compound; space group; functional; cell volume per atom [Å^3/atom]
MgCdGe2P4; I-4; r2SCAN+rVV10; 22.0
orthorhombic Sr6Bi3O; No. 36; r2SCAN+rVV10; 39.1
monoclinic La2CuTe4; No. 4; r2SCAN; 30.8
cubic PtIn6Ga2O8; No. 225; r2SCAN; 14.8
Zr2Te3; R-3; r2SCAN+rVV10; 28.4
monoclinic Na2TiO3; No. 15; r2SCAN; 10.9
monoclinic GeSeS; No. 14; HSE06+D3; 26.7
orthorhombic InSb3S6; No. 36; HSE06+D3; 24.3